Crystal & Space group & Case & Theory & Ionization potential (IP) [eV] \\
\hline
HfReS$_{2}$Te$_{2}$(110) slab & Imm2 & 5.3 Å thick & WC & 5.04 \\